Computed values

[HISS] an O vacancy with added H near the interface of SiO2 on Si(001) (model 3), 0.3 Å into the Si from interface 1 (remark: one site in one model; a metastable level in HSE06; the same calculation in HSE06 missed its lab check): thermodynamic transition level ε(+1/0) relative to the Si valence band maximum = 0.94 eV, thermodynamic transition level ε(0/-1) relative to the Si valence band maximum = 1.12 eV